DFT results

With rev-vdW-DF2, we obtain for the surface reaction Mo(C2H5)I3(ads) + H(ads) → MoI3(ads) + C2H6(ads) on Mo(110) (remark: further bonds break past the saddle) a Mo-C distance in the transition state (breaking bond) of 2.31 Å, a C-H distance in the transition state (forming bond) of 1.44 Å, a magnitude of the transition state's imaginary frequency (rigid slab) of 708 cm-1, a net Bader charge on the adsorbate in the transition state of -0.96 e and a zero-point correction to the forward barrier of 0.00 eV.